Computed values

When a surface Co atom (bonded to 9 Co, and to Cl of the adsorbate; 0.1 Å above the adsorbate-free surface's top heavy atom; one of 6 alike) beside the adsorbed product of the step SiH2Cl* → SiH2* + Cl* (earlier: SiH2Cl2 dissociates at its bond to Cl) on bare Co(0001) (coverage 1.19 per nm²) is calculated with r2SCAN ΔSCF on r2SCAN+rVV10 geometries (remark: its lab check passed, but had no case like this; its calibration, in a metal, may not carry over; the product may have lower forms; about the mean of a spin-split line), the Co 2p3/2 core-level binding energy relative to EF (calibrated against one experimental peak) is 778.31 eV.
We ran r2SCAN ΔSCF on r2SCAN+rVV10 geometries on a surface Co atom (bonded to 7 Si, and to I of the adsorbate; 0.5 Å below the adsorbate-free surface's top heavy atom; one of 3 alike) beside reacted SiI4 (split into I2Si (on Co and Si) and 2 × I (on Co and Si)) on uncovered (111) face of CoSi2 with a terminal silicon–cobalt–silicon trilayer (coverage 0.91 per nm²) (remark: its lab check passed, but had no case like this; its calibration, in a metal, may not carry over; other products may be lower) and found that its Co 2p3/2 core-level binding energy relative to EF (calibrated against one experimental peak) is 778.42 eV.
We ran RPBE ΔSCF on r2SCAN+rVV10 geometries on a Co atom (in C5H5Co; bonded to 5 C, and to 3 Cu of the surface) of the adsorbed product of the step Co(C5H5)(CO)* → Co(C5H5)* + CO* (earlier: CoCp(CO)2 dissociates at its bond to CO) on bare Cu(111) (coverage 1.14 per nm²) (remark: its lab check passed, but had no case like this; may be in another magnetic state; its calibration, in a metal, may not carry over; the product may have lower forms; less sure for a transition metal in a compound) and found that its Co 2p3/2 core-level binding energy relative to EF (calibrated against one experimental peak) is 777.73 eV.